PBEsol run on CsHgNO₃Cl₂ (P6₃/mmc, no. 194), biaxially strained by +1% in the (101̄0) plane, cell otherwise fixed finished: electron band mass = 1.01 mₑ
PBEsol+U run on AmOBr (americium oxybromide), two-dimensional crystal finished: electron affinity = 4.82 eV
PBEsol+DMFT run on Ni₆InGaN (P4₂/mmc, no. 131) finished: maximum long-time d-shell magnetic moment in the paramagnetic phase = 0.070 Bohr magnetons, maximum instantaneous local moment of a d shell = 1.034 Bohr magnetons, quasiparticle mass enhancement = 1.443
vdW-DF2 run on Sc₂FeGaC (P4/mmm, no. 123) finished: DOS near EF (about ±0.2 eV) = 0.705 states/eV per atom
r²SCAN run on SnPbSe₂ (P4/mmm, no. 123) finished: calculated band gap = 0.00 eV
r2SCAN+D3(BJ) run on InGa₂Te₃ (C2/m, no. 12) finished: harmonic mean of the directional hole effective masses = 0.422 mₑ
WC run on Ti₅Co₄Al (P4/mmm, no. 123), biaxially strained by -3% in the (110) plane, cell otherwise fixed (remark: doubtful) finished: DOS near EF (about ±0.2 eV) = 1.052 states/eV per atom, degree of spin polarisation around EF = 6.63 %
PET-OMat-S+D3(BJ) (machine-learned potential) run on Ga₃Al₃As₂Sb₄ (P3m1, no. 156) finished: lowest optical-branch frequency at the BZ center (negative for an imaginary mode) = 29.12 cm^-1
MACE-MPA-0 (machine-learned potential) run on Ba₂TiO₂S₂ (P2₁/m, no. 11) finished: lowest optical-branch frequency at the BZ center (negative for an imaginary mode) = 60.63 cm^-1
PET-MAD-S 1.6 (machine-learned potential) run on Cd2SnS3 (P-3m1) finished: elastic stiffness constant C44 = 32.05 GPa, Poisson's ratio νH in the Hill approximation = 0.310, longitudinal wave speed cL in a polycrystal = 4.398 km/s, transverse sound velocity vt of the polycrystalline aggregate = 2.309 km/s, Debye temperature ΘD from the average sound velocity = 276.1 K
HSE12s+SOC run on Mo2Re2S7Se (P3m1) finished: calculated band gap = 0.00 eV
HSE06 run on Fr₂KAlCl₆ (Fm3̄m, no. 225) finished: calculated band gap = 5.90 eV